compound & system & functional & remark & result \\
\hline
polar orthorhombic (Pca21) ZrO2 with Ba on 3.12% of the cation sites and compensating vacancies on 1.56% of the O sites & (111) film at +2% biaxial strain, one quasi-random Zr31BaO63 cell, single domain, axis 1 the long one and 3 along the polarization as counted from fluorite & r2SCAN+rVV10 & not checked against measurements & elastic constant C11 283 GPa; elastic constant C22 337 GPa; elastic constant C33 344 GPa; elastic constant C23 105 GPa; elastic constant C13 76 GPa; elastic constant C12 98 GPa \\
Hf0.5Zr0.5O2:Sc (Pca2₁, 6.25% cation-site substitution, 1.56% of O sites vacant for charge balance) & (001) film at +1% biaxial strain, one quasi-random Hf15Zr15Sc2O63 cell, single domain, axis 1 the long one and 3 along the polarization as counted from fluorite & r2SCAN+rVV10 & not checked against measurements & elastic constant C11 334 GPa; elastic constant C22 382 GPa; elastic constant C33 374 GPa; elastic constant C23 120 GPa; elastic constant C13 99 GPa; elastic constant C12 121 GPa \\
hexagonal wurtzite Al0.75Sc0.25N with a cation-site Be fraction of 2.08% and an anion-site O fraction of 2.08% & stress-free, one quasi-random Al35Sc12BeN47O cell, single domain & r2SCAN+rVV10 & not checked against measurements & elastic constant C11 325 GPa; elastic constant C12 146 GPa; elastic constant C13 128 GPa; elastic constant C33 243 GPa; elastic constant C44 106 GPa \\
wurtzite GaN with Mg on 33.3% of the cation sites and Nb on 16.7% of the cation sites & stress-free, one quasi-random Ga24Mg16Nb8N48 cell, single domain & r2SCAN & not checked against measurements & elastic constant C11 256 GPa; elastic constant C12 116 GPa; elastic constant C13 96 GPa; elastic constant C33 203 GPa; elastic constant C44 73 GPa \\
AlN (wurtzite), B content 8.33% of all cation sites, adjacent basal planes filled in turn by B & stress-free, Al44B4N48 cell, single domain & r2SCAN+rVV10 & not checked against measurements & elastic constant C11 405 GPa; elastic constant C12 138 GPa; elastic constant C13 112 GPa; elastic constant C33 397 GPa; elastic constant C44 125 GPa \\
polar orthorhombic (Pca21) Hf0.75Zr0.25O2 with Ba on 3.12% of the cation sites and compensating vacancies on 1.56% of the O sites & stress-free, one quasi-random Hf23Zr8BaO63 cell, single domain, axis 1 the long one and 3 along the polarization as counted from fluorite & r2SCAN+rVV10 & not checked against measurements & elastic constant C11 380 GPa; elastic constant C22 370 GPa; elastic constant C33 371 GPa; elastic constant C23 120 GPa; elastic constant C13 111 GPa; elastic constant C12 142 GPa \\
wz-Zn0.67Mg0.33O with Sn and compensating vacancies on 4.17% and 4.17% of the cation lattice sites, respectively & stress-free, one quasi-random Zn28Mg16Sn2O48 cell, single domain & r2SCAN & not checked against measurements & elastic constant C11 184 GPa; elastic constant C12 109 GPa; elastic constant C13 90 GPa; elastic constant C33 100 GPa; elastic constant C44 45 GPa \\
Ce-doped polar orthorhombic ZrO2 (Pca2₁) with Ce on 18.8% of cation sites & stress-free, one quasi-random Zr26Ce6O64 cell, single domain, axis 1 the long one and 3 along the polarization as counted from fluorite & LDA & not checked against measurements & elastic constant C11 353 GPa; elastic constant C22 402 GPa; elastic constant C33 397 GPa; elastic constant C23 155 GPa; elastic constant C13 140 GPa; elastic constant C12 157 GPa \\
polar Pca2₁ ZrO2 with cation-site fractions of 3.12% Mg and 3.12% Mo & stress-free, one quasi-random Zr30MgMoO64 cell, single domain, axis 1 the long one and 3 along the polarization as counted from fluorite & HSE06 & not checked against measurements & elastic constant C11 259 GPa; elastic constant C22 370 GPa; elastic constant C33 369 GPa; elastic constant C23 114 GPa; elastic constant C13 63 GPa; elastic constant C12 94 GPa \\
wurtzite-type GaN with zinc substituted on 25% and titanium on 25% of the cation sites & stress-free, one quasi-random Ga24Zn12Ti12N48 cell, single domain & LDA & not checked against measurements & elastic constant C11 297 GPa; elastic constant C12 144 GPa; elastic constant C13 127 GPa; elastic constant C33 295 GPa; elastic constant C44 71 GPa \\
wurtzite-type AlN with calcium substituted on 8.33% and hafnium on 8.33% of the cation sites & (0001) film at -1% biaxial strain, one quasi-random Al40Ca4Hf4N48 cell, single domain & r2SCAN+rVV10 & not checked against measurements & elastic constant C11 343 GPa; elastic constant C12 150 GPa; elastic constant C13 120 GPa; elastic constant C33 314 GPa; elastic constant C44 96 GPa \\
Hf0.5Zr0.5O2:Sr (Pca2₁, 3.12% cation-site substitution, 1.56% of O sites vacant for charge balance) & stress-free, one quasi-random Zr16Hf15SrO63 cell, single domain, axis 1 the long one and 3 along the polarization as counted from fluorite & r2SCAN+rVV10 & not checked against measurements & elastic constant C11 375 GPa; elastic constant C22 377 GPa; elastic constant C33 373 GPa; elastic constant C23 123 GPa; elastic constant C13 114 GPa; elastic constant C12 145 GPa \\